First-principles data

1. MnFeS2 (P-4m2): r2SCAN+rVV10 valence-band hole effective mass within the ab plane 3.9 m0, c-axis hole effective mass 9.1 m0
2. FrRb2Br3 (francium rubidium bromide) (P-3m1): r2SCAN+rVV10 valence-band hole effective mass within the ab plane 3.9 m0, c-axis hole effective mass 4.2 m0
3. Au3O2(CO3)2 (P2_1/c): DFT (r2SCAN) hole effective mass along [010] 3.3 m0, effective mass of holes at 27° to the bc-plane normal 3.7 m0, hole effective mass along a direction 4° from [10−1] 14 m0
4. C16H15NO5 (P2_1): r2SCAN+rVV10 m*h,a 2.7 m0, hole effective mass along [010] 19 m0
5. C12H18N2O3S (P-1): r2SCAN+rVV10 hole effective mass at 15° from the a axis 4.3 m0, hole effective mass along a direction 21° from [1−11] 6.0 m0, hole effective mass along a direction 9° from [1−1−1] 16 m0
6. ZnSe (zinc selenide) (R3m): DFT (r2SCAN) valence-band hole effective mass within the ab plane 0.83 m0, c-axis hole effective mass 1.4 m0; vs experiment: ZnSe (F-43m): hole mass = 0.6 m_e (density-of-states); ZnSe (zincblende, F-43m): hole mass = 0.6 m_e
7. RbKMoSe4 (rubidium potassium molybdenum selenide) (P2_1/m): r2SCAN+rVV10 hole effective mass along [010] 0.49 m0, hole effective mass at 6° from the a axis 1.1 m0, hole effective mass mh* at 6° from the (001) normal 14 m0
8. Li3GaSiO5 (Pna2_1): DFT (r2SCAN) c-axis hole effective mass 5.3 m0, m*h,a 7.2 m0, hole effective mass along [010] 44 m0
9. Ba5Cr3O13 (barium chromium oxide) (P2_1): r2SCAN+U c-axis hole effective mass 22 m0
10. CeS2Br2 (C2/m): r2SCAN+rVV10 mh* along [101] 2.1 m0, hole effective mass along a direction 2° from [10−1] 17 m0
11. LiSbOS (Pca2_1): r2SCAN+rVV10 m*h,a 0.65 m0, c-axis hole effective mass 0.81 m0, hole effective mass along [010] 1.3 m0
12. KScGeS4 (P2_1/m): r2SCAN+rVV10 hole effective mass along [010] 0.43 m0, mh* along [101] 15 m0, hole effective mass along a direction 19° from [10−1] 26 m0
13. Cs2MnAlS4 (cesium manganese aluminum sulfide) (Fddd): r2SCAN+rVV10 c-axis hole effective mass 3.4 m0, hole effective mass along [010] 24 m0, m*h,a 29 m0
14. KRuCl6 (potassium ruthenium chloride) (R-3): r2SCAN+rVV10 valence-band hole effective mass within the ab plane 3.9 m0, c-axis hole effective mass 6.5 m0
15. MgSbS2Br (C2/m): r2SCAN+rVV10 hole effective mass along [010] 1.7 m0, c-axis hole effective mass 2.1 m0, m*h,a 3.4 m0
16. Li2HgSI2 (Cmc21): r2SCAN+rVV10 m*h,a 1.4 m0, c-axis hole effective mass 4.4 m0, hole effective mass along [010] 4.6 m0